{"compound": "Li2MgBr4", "space_group": "Cmmm", "method": "r2SCAN+rVV10", "mass per unit volume [g/cc]": 3.69, "ΔE vs. competing phases [meV per atom]": -1, "cohesive energy [eV atom⁻¹]": 3.30}
{"compound": "MnTi3O8", "space_group": "P2", "method": "r2SCAN+U", "mass per unit volume [g/cc]": 4.53, "ΔE vs. competing phases [meV per atom]": 23}
{"compound": "AlS", "space_group": "P63/mmc, no. 194", "method": "r2SCAN+D4", "mass per unit volume [g/cc]": 2.24, "ΔE vs. competing phases [meV per atom]": 40}
{"compound": "ordered Ba0.5Sr4Ca0.5Si2Se4", "space_group": "R-3m, no. 166", "method": "DFT (r2SCAN)", "mass per unit volume [g/cc]": 4.29, "ΔE vs. competing phases [meV per atom]": 49, "cohesive energy [eV atom⁻¹]": 4.41, "density of states at the Fermi level [per eV per atom]": 0.18}